Simulation summary

Q: What does transition-state theory on r2SCAN+rVV10 give for one Hf adatom at the A step of Re(0001), the step with a square microfacet (remark: this method missed its lab check on barriers)?
A: The downhill hop rate across the step edge, per path, 25 °C is 0.0012 s⁻¹, the downhill hop rate across the step edge, per path, 100 °C is 1.3 s⁻¹, the downhill hop rate across the step edge, per path, 250 °C is 4000 s⁻¹ and the downhill hop rate across the step edge, per path, 400 °C is 340000 s⁻¹.

Q: What does r2SCAN+rVV10 give for the removal of one surface atom as YBr3(g) on initially bare bixbyite Y2O3(111), after replacing 1.5 O per nm² by 2 Br each (1.94 nm² cell) (remark: not checked against measurements; an upper bound)?
A: The E_removal (easiest site found, any ligands from the surface) is 8.34 eV.